Calculated properties

crystal & system & theory & remark & result \\
\hline
α-cristobalite SiO2(101) with 4.9 single silanols per nm² & band of the O-H stretch of weakly hydrogen-bonded OH bonded to Si (the lower in wavenumber of 2 such; one mode per cell) at the reacting site before the step O-H* + Si(nPr)Cl3 → O-Si(nPr)Cl2* + HCl, 1.6 nm² cell & r²SCAN+rVV10 & not checked against measurements & infrared band strength per cell for out-of-plane polarisation 18 km/mol \\
corundum (Al$_2$O$_3$) & N atom occupying an O lattice site adjacent to a Ga atom occupying an Al lattice site, charge 0, spin 1/2, about C1 symmetry, nucleus: O with 4 Al at 1.87 to 2.03 Å, 2.69 Å from the atom with the most spin & r²SCAN on HSE06 geometries & in a test radical the isotropic part was over 25% off the all-electron value & ¹⁷O A$_{iso}$ -16.3 MHz; ¹⁷O dipolar hyperfine coupling T (A∥ = a$_{iso}$ + 2T) -7.93 MHz \\
acetylacetonate loss Ir(acac)(CO)$_2$* → Ir(CO)$_2$* + acac* over Ir(211) carrying a preadsorbed Si layer of 2.2 per nm² & 1.82 nm² cell, acac: acetylacetonate & r²SCAN+rVV10//rev-vdW-DF2 & the same calculation in rev-vdW-DF2 missed its lab check on clean surfaces' barriers; the saddle has no imaginary mode on a rigid slab & E$_a$ from the adsorbed reactant 0.73 eV; energy of the activated complex relative to the reactant in the gas phase -3.30 eV \\
the gas-phase protolysis AlH(CH3)2 + CH3CH2OH → AlH(CH3CH2O)(CH3) + CH4 & - & PW6B95-D3(BJ)//ωB97X-D3(BJ) & - & ΔH$_r$(T = 298 K) -147.9 kJ/mol \\